Simulation summary

Compound & System & Functional & Remark & Result \\
\hline
uncharged 180° domain wall in an NbOI2-type monolayer of NbOClI (Cl and I on alternate bridges, with the metals paired across Cl) & started within a pair of chains, two walls per 4 cells & r2SCAN+rVV10 & not checked against measurements; the wall may be at a saddle, and functionals differ widely & wall energy (negative if stripes are preferred) 0.95 meV/Å; wall width (from the steepest gradient between rows) 3.1 Å; peak polar displacement between the walls as a share of the uniform layer's 1 \\
monolayer of SnS-type GeSe containing an uncharged 180° domain wall & at -2% strain along the armchair axis with the other axis held, started on a row with an upper metal, two walls per 6 cells & r2SCAN+rVV10 & not checked against measurements; the wall may be at a saddle, and functionals differ widely & wall energy (negative if stripes are preferred) 163.91 meV/Å; peak polar displacement between the walls as a share of the uniform layer's 1.03 \\